anti-CdI2-type Ti2O, [11-20], [1-100] shear strain component = +1.5%
functional: r²SCAN
lowest optical-branch frequency at the BZ center (negative for an imaginary mode): 166.5 1/cm

NbVAu2 in P4/mmm, (110) plane strained biaxially by +0.75%
functional: r²SCAN
strain perpendicular to the (110) plane: -1.042 %